Computed values

α-Al2O3 (R-3c), Ca on Al's site next to Ge on Al's site, charge +1, spin 1/2, about C1 symmetry, nucleus: Al with 6 O at 1.80 to 2.01 Å, 1.99 Å from the atom with the most spin | PBEsol on HSE06 geometries (remark: the sign means little, as η is near 1) | ²⁷Al nuclear quadrupole coupling constant (NQCC): -3.87 MHz
w-aluminium nitride, Ti–S complex (Ti_Al–S_N), charge +1, spin 1/2, about Cs symmetry, nucleus: Al with 4 N at 1.85 to 1.94 Å, 2.72 Å from the atom with the most spin | HSE06 (remark: the sign means little, as η is near 1) | ²⁷Al nuclear quadrupole coupling constant (NQCC): -6.53 MHz | EFG asymmetry parameter η: 0.91